Calculated properties

diamond(100)-(2×1), with one H on each dimer atom, after replacing 15.8 H per nm² by Br, removal of one surface atom as CBr2(g), 1.01 nm² cell by RPBE//r2SCAN+rVV10 (remark: not checked against measurements; a rebuilt layer, which a real surface needn't reach; an upper bound; its electronic state is in doubt) => minimum removal energy over the sites sampled, any ligands coming from the surface 2.60 eV
rutile-type TiO2(110) slab with 5.2 HBr per nm² adsorbed on its originally bare surface, removal of one surface atom as H2O(g), 1.15 nm² cell by r2SCAN+rVV10 (remark: not checked against measurements; a rebuilt layer, which a real surface needn't reach; an upper bound; sensitive to the slab's thickness) => minimum removal energy over the sites sampled, any ligands coming from the surface 1.15 eV
bare GaAs(110) following hydrogen adsorption, 17.7 × 10¹⁴ cm⁻² H added, removal of one surface atom as AsH3(g), 1.35 nm² cell by r2SCAN+rVV10 (remark: not checked against measurements; a rebuilt layer, which a real surface needn't reach; an upper bound) => minimum removal energy over the sites sampled, any ligands coming from the surface 0.23 eV
initially bare bixbyite Y2O3(111) surface at an adsorbed HBr coverage of 9.3 nm⁻², removal of one surface atom as YBr3(g), 1.94 nm² cell by HSE06//r2SCAN+rVV10 (remark: not checked against measurements; a rebuilt layer, which a real surface needn't reach; an upper bound) => minimum removal energy over the sites sampled, any ligands coming from the surface 1.78 eV
pristine MgO(100) after adsorption of 8.5 HCl/nm², removal of one surface atom as H2O(g), 1.41 nm² cell by RPBE//r2SCAN+rVV10 (remark: not checked against measurements; a rebuilt layer, which a real surface needn't reach; an upper bound) => minimum removal energy over the sites sampled, any ligands coming from the surface 2.06 eV
pristine Cu2O(111) after adsorption of 4.8 HCl/nm², removal of one surface atom as CuCl(g), 1.24 nm² cell by r2SCAN+rVV10 (remark: not checked against measurements; a rebuilt layer, which a real surface needn't reach; an upper bound) => minimum removal energy over the sites sampled, any ligands coming from the surface 3.24 eV
rearranged OH-terminated amorphous InGaZnO4 after adsorption of 6.9 HCl/nm², removal of one surface atom as H2O(g), 1.16 nm² cell by r2SCAN+rVV10 (remark: not checked against measurements; a rebuilt layer, which a real surface needn't reach; an upper bound; one patch of a glass that a learned potential made) => minimum removal energy over the sites sampled, any ligands coming from the surface 0.84 eV
initially unpassivated gold (111) surface with chlorine adsorbed to an areal density of 6.9 atoms/nm², removal of one surface atom as AuCl3(g), 0.87 nm² cell by rev-vdW-DF2//r2SCAN+rVV10 (remark: not checked against measurements; a rebuilt layer, which a real surface needn't reach; an upper bound) => minimum removal energy over the sites sampled, any ligands coming from the surface 3.21 eV
initially bare Nb(110), after adsorbing 6.5 N per nm², removal of one surface atom as Nb(g), 0.92 nm² cell by RPBE//r2SCAN+rVV10 (remark: not checked against measurements; a rebuilt layer, which a real surface needn't reach; an upper bound) => minimum removal energy over the sites sampled, any ligands coming from the surface 7.78 eV
Si0.5Ge0.5(100) p(2×2) buckled-dimer surface with 9.8 H atoms nm⁻² adsorbed on the initially clean surface, removal of one surface atom as SiH2(g), 1.23 nm² cell by r2SCAN+rVV10 (remark: not checked against measurements; a rebuilt layer, which a real surface needn't reach; an upper bound; one random arrangement of the alloy) => minimum removal energy over the sites sampled, any ligands coming from the surface 4.45 eV
germanium (111) surface, fully chlorine-terminated with one Cl per top Ge atom, after adsorbing 3.2 Cl per nm², removal of one surface atom as GeCl4(g), 1.25 nm² cell by HSE06//r2SCAN+rVV10 (remark: not checked against measurements; a rebuilt layer, which a real surface needn't reach; an upper bound) => minimum removal energy over the sites sampled, any ligands coming from the surface 0.53 eV
initially bare monoclinic HfO2 (-111) surface at a HCl coverage of 3.1 nm⁻², removal of one surface atom as H2O(g), 1.31 nm² cell by r2SCAN+rVV10 (remark: not checked against measurements; a rebuilt layer, which a real surface needn't reach; an upper bound) => minimum removal energy over the sites sampled, any ligands coming from the surface 1.42 eV